DFT results

| Crystal | Space group | Functional | Result |
|---|---|---|---|
| ZnS | P3m1 | r²SCAN with spin–orbit coupling | valence-band spin splitting Δ_v 0.00 meV; energy separation of the spin-split conduction bands 0.00 meV |
| Hg2SnBr2 | R-3m | r²SCAN with spin–orbit coupling | valence-band spin splitting Δ_v 0.00 meV; k-linear spin-splitting coefficient of the valence band 0.00 eV Å; energy separation of the spin-split conduction bands 0.00 meV; linear spin-splitting coefficient of the conduction band 0.00 eV Å |
| Tl2ZnBr8 | C2/m | r²SCAN with spin–orbit coupling | valence-band spin splitting Δ_v 0.00 meV; k-linear spin-splitting coefficient of the valence band 0.00 eV Å; energy separation of the spin-split conduction bands 0.00 meV; linear spin-splitting coefficient of the conduction band 0.00 eV Å |
| C6H4BrClO | P21/c | r²SCAN with spin–orbit coupling | valence-band spin splitting Δ_v 0.00 meV; k-linear spin-splitting coefficient of the valence band 0.00 eV Å; energy separation of the spin-split conduction bands 0.00 meV; linear spin-splitting coefficient of the conduction band 0.00 eV Å |
| KZnInBr4 | P21/m | r²SCAN with spin–orbit coupling | valence-band spin splitting Δ_v 0.00 meV; k-linear spin-splitting coefficient of the valence band 0.00 eV Å; energy separation of the spin-split conduction bands 0.00 meV; linear spin-splitting coefficient of the conduction band 0.00 eV Å |
| half-Heusler FeTiTe | - | r²SCAN with spin–orbit coupling | valence-band spin splitting Δ_v 0.00 meV; energy separation of the spin-split conduction bands 0.00 meV |
| PbZn(SeO4)2 | R-3 | r²SCAN with spin–orbit coupling | valence-band spin splitting Δ_v 0.00 meV; k-linear spin-splitting coefficient of the valence band 0.00 eV Å; energy separation of the spin-split conduction bands 0.00 meV; linear spin-splitting coefficient of the conduction band 0.00 eV Å |
| Ba2BeO3 | Cmce | r²SCAN with spin–orbit coupling | valence-band spin splitting Δ_v 0.00 meV; k-linear spin-splitting coefficient of the valence band 0.00 eV Å; energy separation of the spin-split conduction bands 0.00 meV; linear spin-splitting coefficient of the conduction band 0.00 eV Å |